Formula & Symmetry & Case & Theory & Remark & Result \\
\hline
Cu2CdGeSe2S2 & Fmm2 & interstitial H & DFT-HSE06 & - & (+/−) charge transition level above the VBM 1.10 eV; (+/−) charge transition level below the CBM 0.12 eV \\
AgCuGeSe$_3$ & Cc, no. 9 & Ge$_\text{Cu}$ defect & DFT-HSE06 & further charges may be stable & (+/0) charge transition level above the VBM 0.45 eV; (+/0) charge transition level below the CBM 0.00 eV \\